DFT results

Within rev-vdW-DF2, NH2N/Rh(100) is found to have a shortest bond from adsorbate N to surface Rh of 2.14 Å, a N-N bond length within the adsorbate of 1.39 Å and a N-H bond length within the adsorbate of 1.02 Å.